{"formula": "rutile SnO2", "sg": "P4_2/mnm", "case": "Se_O defect, charge-neutral defect, Se displaced from the lattice site after relaxation", "xc": "DFT-HSE06", "on-site force constant of Se (softest direction) [eV/Å²]": 7.2, "on-site force constant of Se (intermediate direction) [eV/Å²]": 17.8, "on-site force constant of Se (stiffest direction) [eV/Å²]": 33.1}